Calculated properties

| compound | case | theory | remark | quadrupole coupling C_Q of ¹⁷O [MHz] |
|---|---|---|---|---|
| glassy InGaZnO4 | O atom (bonded to 1 In, 1 Ga and 2 Zn; to 1 Ga and 3 Zn without the defect; 2.18 Å from the defect) at an O vacancy (charge +2; the missing O was bonded to 2 In, 1 Ga and 1 Zn; nearest metals In at 2.3 Å, In at 2.3 Å, Zn at 2.5 Å, Ga at 2.9 Å and Ga at 3.2 Å) | HSE06 on r2SCAN geometries | such values missed their lab check; a learned potential made the glass | 2.87 |